DFT results

According to r2SCAN+rVV10, wurtzite AlN with Ca on 8.33% of the cation sites and Sn on 8.33% of the cation sites (stress-free, one quasi-random Al40Ca4Sn4N48 cell, lowest unconstrained path found for polarization reversal in 48 formula units) has a V_TS per cation of 22.78 Å3, an axial ratio c/a of the saddle-point configuration of 1.597 and a theoretical E_g (at the transition state) of 2.5 eV.

According to r2SCAN+rVV10, polar Pca2₁ ZrO2 with cation-site fractions of 6.25% Sc and 3.12% W (stress-free, one quasi-random Zr29Sc2WO64 cell, lowest unconstrained path found for polarization reversal in 32 formula units) has a V_TS per cation of 33.99 Å3 and a theoretical E_g (at the transition state) of 3.4 eV.